DFT results

Crystal, Symmetry, Method, Remark, Energy of mixing from CdSe and HgSe in the Fm-3m structure [meV/atom]
CdHg3Se4, Pm-3m, SevenNet-0 (machine-learned potential), doubtful: the cell and its end members may not have kept one structure, 6.002